DFT results

We ran r²SCAN on a (010) slab of K3NS2O6·H2O in P-1 (top layer OH, then O, from the bulk band edges) and found that its ionization potential (IP) is 5.89 eV.
When the (10-10) surface of Ba3Sc2WO9 in P-3m1 (ending in half a plane of O over BaSc, from the bulk band edges) is calculated with HSE, the ionization potential (IP) is 7.02 eV.
We ran HSE on a (100) slab of BaBiFMn in P4/nmm (top layer BaBiFMn, then BaBiFMn, from the bulk band edges) and found that its ionization potential (IP) is 3.67 eV.
When the (110) surface of Sr2Mn2SnO8 in C2/m (ending in O over O and Sr, from the bulk band edges) is calculated with r2SCAN+U, the ionization potential (IP) is 5.33 eV.
When a (011) slab of BaF4 in P21/m (top layer half a layer of F, then half a layer of F and F, from the bulk band edges) is calculated with HSE, the ionization potential (IP) is 9.45 eV.
When a (101) slab of orthorhombic dicalcium silicide (top layer CaSi, then Ca, from the bulk band edges) is calculated with r²SCAN, the ionization potential (IP) is 3.15 eV.
When the (10-10) surface of MgZnSnF6 in P312 (ending in SnF2 over Mg, from the bulk band edges) is calculated with r²SCAN, the ionization potential (IP) is 6.49 eV.
When a (101) slab of Bi2Pt4Sb2Ti3 in I-42m (top layer Pt, then Sb, from the bulk band edges) is calculated with HSE, the ionization potential (IP) is 4.81 eV.
We ran r²SCAN on a (001) slab of monoclinic InPO4·2H2O (top layer H (out of OH2), then OH (out of OH2), O, O, P, InOH, O2H, O2H, InOH, P, O, O and OH2, from the bulk band edges) and found that its ionization potential (IP) is 8.14 eV.
We ran HSE on a (10-1) slab of Cl7Nb3Se5 in P21/m (top layer 3 Se, then Cl, from the bulk band edges) and found that its ionization potential (IP) is 5.99 eV.
We ran r2SCAN+rVV10 on a (01-12) slab of Br9Cs3Y2 in R-3c (top layer Br, then Cs, from the bulk band edges) and found that its ionization potential (IP) is 7.10 eV.
When a (100) slab of scottyite (BaCu2O7Si2) (top layer O, then half a layer of Ba2Si4, 2 O and 2 O, from the bulk band edges) is calculated with r²SCAN, the ionization potential (IP) is 5.66 eV.
We ran HSE on a (001) slab of BaSeO3 (barium selenite) in P21/m (top layer O, then Se, from the bulk band edges) and found that its ionization potential (IP) is 6.25 eV.
When a (101) slab of LaO8P2V in C2 (top layer 4 O, then P, from the bulk band edges) is calculated with r2SCAN+U, the ionization potential (IP) is 5.74 eV.
We ran r²SCAN on the (101) surface of NaGdO2 in I41/amd (ending in Na over O, from the bulk band edges) and found that its ionization potential (IP) is 4.72 eV.
When a (011) slab of F6Ge2Mn in P21/c (top layer half a layer of F, then Ge, half a layer of F and GeF, from the bulk band edges) is calculated with r2SCAN+U, the ionization potential (IP) is 6.79 eV.
When a (101) slab of Cu2O4Sc in I41/a (top layer O, then ScO, from the bulk band edges) is calculated with HSE, the ionization potential (IP) is 6.66 eV.
When a (001) slab of SrCaSiO4 (calcium strontium orthosilicate) in P21/m (top layer Sr, then O, from the bulk band edges) is calculated with r²SCAN, the ionization potential (IP) is 3.90 eV.
We ran HSE on a (011) slab of O4RhScZn in Imma (top layer half a layer of Sc, then Zn, from the bulk band edges) and found that its ionization potential (IP) is 4.08 eV.
We ran r²SCAN on a (101) slab of Ag2BaO2 in I41/amd (top layer half a layer of Ag, then BaO, from the bulk band edges) and found that its ionization potential (IP) is 3.90 eV.
When a (33-1) slab of HgSe3Zn2 in Cc (top layer HgZn2Se2, then Se, from the bulk band edges) is calculated with r2SCAN+rVV10, the ionization potential (IP) is 5.76 eV.
When a (001) slab of high-temperature germanium disulfide (top layer 3 S, then 2 S, from the bulk band edges) is calculated with HSE, the ionization potential (IP) is 7.13 eV.
We ran HSE on a (001) slab of B2BaO6Zn2 in P212121 (top layer half a layer of O, then Ba, B, O, Zn, 3 O, Zn, BO, BO, Zn, 3 O, Zn, O, B, Ba, 2 O and Ba, from the bulk band edges) and found that its ionization potential (IP) is 6.49 eV.
When a (001) slab of Ba3Cu2O10PtY2 in C2/m (top layer half a layer of O, then Cu, from the bulk band edges) is calculated with r²SCAN, the ionization potential (IP) is 5.22 eV.
We ran HSE on a (112) slab of BPSi2 in I-42d (top layer Si, then Si and BP, from the bulk band edges) and found that its ionization potential (IP) is 5.66 eV.
We ran r²SCAN on a (10-1) slab of LuO9Ta3 in P21/m (top layer Lu, then 2 O, from the bulk band edges) and found that its ionization potential (IP) is 6.51 eV.
We ran r²SCAN on a (110) slab of C2La2N4O in C2/c (top layer N, then C, from the bulk band edges) and found that its ionization potential (IP) is 5.94 eV.
When a (10-12) slab of BaBi4Mg5 in P-3m1 (top layer Mg, then Mg and Bi, from the bulk band edges) is calculated with r2SCAN+rVV10, the ionization potential (IP) is 3.73 eV.
When the (001) surface of Zn2Ge2AsP3 in C2 (ending in half a plane of As over Zn, from the bulk band edges) is calculated with r²SCAN, the ionization potential (IP) is 4.79 eV.
When the (20-1) surface of Cu2In2Se3S in C2 (ending in Se over In, from the bulk band edges) is calculated with r²SCAN, the ionization potential (IP) is 5.09 eV.
We ran HSE on a (010) slab of CaCu2O4 in Pmna (top layer half a layer of O, then Cu, from the bulk band edges) and found that its ionization potential (IP) is 9.73 eV.
We ran r2SCAN+rVV10 on a (100) slab of Al3InSb4 in P-43m (top layer Al (out of InAl), then 2 Sb, from the bulk band edges) and found that its ionization potential (IP) is 5.35 eV.